DFT results

WPt3Zn2 (P4/mmm) by r2SCAN (remark: without LO-TO splitting) -> highest zone-center phonon frequency 205 cm-1
trigonal Zr₃S₄Te₂ (#156) by r2SCAN+D3(BJ) (remark: without LO-TO splitting) -> highest zone-center phonon frequency 328 cm-1